First-principles data

Within rev-vdW-DF2, a freestanding sheet of boron nitride (BN) (space group P-6m2, no. 187) (4 ML) is found to have an energy of cleavage of 0.39 J/m2.
Within PBE+D3(BJ), a freestanding sheet of Pt3SSe5 (space group P31m, no. 157) (2 ML) is found to have an energy of cleavage of 0.68 J/m2.
A sheet of Sn3ZnO4 (space group Pmm2) (2 layers) was studied in PBE+D3(BJ), where its energy of cleavage equals 0.45 J/m2.
Within optB88-vdW, a freestanding sheet of ordered W0.5Mo0.5Se2 (space group Pmmn, no. 59) (1 ML) is found to have an energy of cleavage of 0.41 J/m2.